Computed values

alpha-TeO2, Ag(Te), 1 in 16 by GGA-PBEsol (remark: doubtful: the moment doesn't fit the electron count, so bands are partly filled on this k-mesh) → net spin moment of the cell 0.560 μB, largest spin moment on one atom 0.059 μB
Li2TeI6, neutral Li(Te) in a sheet, 63-atom cell by HISS → net spin moment of the cell 3 μB, largest spin moment on one atom 0.402 μB
wurtzite ZnO (space group P63mc), Cr substituting for Zn, 1 in 24 by PBEsol+U → net spin moment of the cell 3.926 μB, largest spin moment on one atom 3.518 μB
Sr2SnO4 (space group Cmce), Cd substituting for Sn, 1 in 4 by r2SCAN+rVV10 → net spin moment of the cell 2 μB, largest spin moment on one atom 0.314 μB
monoclinic Sr2CrNbO6 (space group C2/m), neutral O(i), 30-atom cell by TASK (remark: not the ground state) → net spin moment of the cell 9.012 μB, largest spin moment on one atom 2.953 μB
monoclinic K2MoO3S (space group C2/m), neutral Mo(i), 28-atom cell by GGA-PBEsol → net spin moment of the cell 2 μB
orthorhombic NbCl2BrI (space group Immm), S(Cl), 1 in 12 by EV93 → net spin moment of the cell 1 μB, largest spin moment on one atom 0.562 μB
VPtSe4, P(Se) (site 3 of 4) in a sheet, 12.5% P by r²SCAN → net spin moment of the cell 1 μB, largest spin moment on one atom 0.766 μB
rhombohedral CaY2ZrO6 (space group R3), Cd(Y) (site 2 of 2), 1 in 8 by r2SCAN+rVV10 → net spin moment of the cell 1 μB, largest spin moment on one atom 0.195 μB
monoclinic Sc4GaAl3N8 (space group Cm), C(N) (site 6 of 8), 1 in 24 by r2SCAN+D3(BJ)-ATM → net spin moment of the cell 1 μB, largest spin moment on one atom 0.531 μB
triclinic InGa7Te2Se6 (space group P1), neutral V(Ga) (site 1 of 7), 32-atom cell by HISS (remark: doubtful) → net spin moment of the cell 0.500 μB, largest spin moment on one atom 0.073 μB
monoclinic HfTiGe2O8 (space group Pm), N(O) (site 7 of 8), 1 in 32 by r²SCAN → net spin moment of the cell 1 μB, largest spin moment on one atom 0.726 μB